Computed values

We ran GGA-PBE on MnCoNi2B2 (Fmm2) and found that its E_form is -0.26 eV atom⁻¹. When CdMn3Te4 (P-3m1) (ferromagnetic) is calculated with GGA-PBE, the volume is 24.7 Å³/atom. When InAu3O2 (R-3m) is calculated with GGA-PBEsol, the DOS within ~0.2 eV of EF is 0.019 states/eV per atom. We ran GGA-PBEsol on Nb3Au (Pm-3n) (+1.5% [110] uniaxial strain) and found that its DOS within ~0.2 eV of EF is 1.424 states/eV per atom, its E_strain is 1.495 meV per atom and its σ (uniaxial, tension positive) is 2.177 GPa. We ran r²SCAN on ThGeO4 (I41/a) (+1.5% biaxial strain in the (001) plane, other dimensions held) and found that its static dielectric constant is 20.3. We ran GGA-PBEsol on a nanosheet of Sn2SSe and found that its electron affinity (EA) is 3.51 eV. We ran LDA on Co2PtNiSi4 (Pm) and found that its DOS within ~0.2 eV of EF is 0.253 states/eV per atom. We ran GGA-PBEsol on GeSiO4 (I41md) (+0.75% uniaxial strain along [001]) and found that its volume is 8.7 Å³/atom.